Calculated properties

Calculations on the (100) surface of SrPt2GaGe [P4/nmm] (8.6 Å film) with r2SCAN+D3(BJ) yield a density of electronic states g(E) within roughly 0.2 eV on either side of the Fermi level of 0.523 states/eV per atom.